{"formula": "the aqueous oxidation of the Si-H bond of Si(NH2)3-H (a cluster model of hydrogen-rich nitride or polysilazane) by peracetic acid", "case": "3 further explicit waters, etchant at 1 mol/L, multistep oxidation", "xc": "LC-ωPBE-D3(BJ)/SMD//B3LYP-D4", "remark": "this method missed its lab check; the change with temperature is unreliable; probably overstates the barrier, as another protonated group would leave first", "decadic logarithm of the Eyring–Polanyi rate per bond in s⁻¹ at 80 °C with etchant at 1 mol dm⁻³": 2.7}
{"formula": "single-silanol-terminated (101) surface of α-cristobalite SiO2 with a hydroxyl density of 4.9 nm⁻²", "case": "etch step (*O)2SiF2 + PF3(g) → (*O)SiF3 + *OPF2 (PF3 breaking the Si-O back bond; once the site has reacted with 1 HF), 1.63 nm² surface cell", "xc": "transition-state theory on HSE06-D3(BJ)//r2SCAN+rVV10 with a ωB97M-V cluster correction", "remark": "r2SCAN+rVV10 missed its lab check on barriers", "log10 of the rate of passage through the TS in s⁻¹ per free site from the gas-phase reactant at 1 Torr and 25 °C": -29.1, "log10 of the rate of passage through the TS in s⁻¹ per free site from the gas-phase reactant at 1 Torr and 250 °C": -16.6, "log10 of the rate of passage through the TS in s⁻¹ per free site from the gas-phase reactant at 1 Torr and 600 °C": -9.7, "log10 of the rate constant in s⁻¹ for passage from the adsorbed state through the TS at 25 °C": -22.6, "log10 of the rate constant in s⁻¹ for passage from the adsorbed state through the TS at 250 °C": -8.5, "log10 of the rate constant in s⁻¹ for passage from the adsorbed state through the TS at 600 °C": -1.0}
{"formula": "V_O near the a-SiO2/a-InGaZnO4 interface, model 2", "case": "2.3 Å into the amorphous InGaZnO4 from interface 1, total charge +1, reaction: H in the O vacancy → the vacancy + H on a nearby anion", "xc": "r2SCAN + transition-state theory with a kT/h prefactor", "remark": "one path at one site in one model; may include a change elsewhere in the stack; the products have a lower arrangement; the end differs between HSE06 and r2SCAN; not checked against measurements", "base-10 logarithm of the reverse rate constant (s⁻¹) including zero-point energy at 125 °C": -4.0, "base-10 logarithm of the reverse rate constant (s⁻¹) including zero-point energy at 400 °C": 3.1}
{"formula": "the gas-phase dissociative ionization e⁻ + SiMe3(NCO) → SiMe2(NCO)⁺ + CH3 + 2 e⁻", "xc": "B2GP-PLYP-D3(BJ)//ωB97X-D3(BJ)", "remark": "not checked against measurements", "Eth (thermochemical, 0 K) [eV]": 10.37}
{"formula": "gaseous P(vinyl)⁻", "case": "doublet, rearranged, anion of: vinylphosphorus", "xc": "ωB97X-D3(BJ)", "q_Hirshfeld(P) [e]": -0.54, "net Hirshfeld spin population at the P site": 0.90}
{"formula": "Ir in place of one Co atom 3.8 Å below the Si-terminated CoSi2(111) surface", "xc": "rev-vdW-DF2", "remark": "this method missed its lab check on pure metals; the thin clean slab is slightly more stable with its upper planes slid", "formation energy of substitutional Ir on the Co site, referenced to solid Ir and ferromagnetic solid Co [eV]": 0.18}
{"formula": "baddeleyite-type HfO2", "case": "Tc substituting for Hf, N↑ − N↓ equivalent to 2 μB at q = +1 and 3 μB at q = 0", "xc": "HISS", "remark": "such barriers missed their lab check, and real ones can be far lower", "Marcus barrier for conduction-band electron capture by the +1 charge state [eV]": 1.31}
{"formula": "formation of Mo(C6H6)* and NH2* from Mo(C6H6)(NH2)* on the Mo/N-terminated (001) facet of β-phase Mo2N", "xc": "r2SCAN+rVV10//rev-vdW-DF2", "remark": "this method puts whole depositions too far uphill", "reaction energy with each species adsorbed separately [eV]": 0.34}
{"formula": "amorphous In-Ga oxide (In:Ga = 2:1)", "case": "In atom (neighbours O at 2.14, 2.15, 2.17, 2.19 and 2.21 Å; nearest metal Ga at 3.31 Å; 4.74 Å from the defect) at an O vacancy (charge +1; the missing O was bonded to 3 In; nearest metals In at 1.9 Å, In at 2.1 Å, In at 2.3 Å, In at 3.4 Å and In at 3.4 Å)", "xc": "DFT (r2SCAN)", "remark": "not checked against measurements; a learned potential made the glass; this method's Ga and In couplings were 30 to 70% too small in two measured radicals; the isotropic part lacks core polarization; this form is never the stable one in HSE06", "isotropic hyperfine constant A_iso of ¹¹⁵In [MHz]": 168, "principal ¹¹⁵In hyperfine coupling constant of least magnitude [MHz]": 164, "principal value of A(¹¹⁵In) with the second-largest magnitude [MHz]": 164, "largest-magnitude principal value of the ¹¹⁵In hyperfine tensor [MHz]": 175}
{"formula": "gas-phase dissociation FeCpH(CO)⁻ → FeCp(CO) + H⁻", "xc": "ωB97M-V//ωB97X-D3(BJ)", "remark": "not checked against measurements", "dissociation energy at 0 K [eV]": 2.51}
{"formula": "surface decomposition of SiCH3* to CH3* + Si* on the Al termination of θ-CuAl2(001)", "xc": "optB88-vdW//rev-vdW-DF2", "remark": "the same calculation in rev-vdW-DF2 missed its lab check", "reaction barrier measured from the adsorbed reactant [eV]": 0.90}
{"formula": "diamond cubic Si", "case": "vanadium interstitial defect, charge 0, spin 5/2, about Td symmetry, nucleus: Si with 4 Si at 2.35 to 2.36 Å, 8.18 Å from the atom with the most spin, mean of 12 alike", "xc": "DD-PBE0 on HSE06 geometries", "remark": "the ground state is unsure; the isotropic part lacks core polarization", "Fermi-contact hyperfine coupling a for silicon-29 [MHz]": -1.39, "axial spin-dipolar term b of the ²⁹Si A-tensor (A∥ = a_iso + 2b) [MHz]": -0.10}